optB86b-vdW run on Li2LuCu2Te4 in #164 finished: magnetization M = 0.00 Bohr magnetons per atom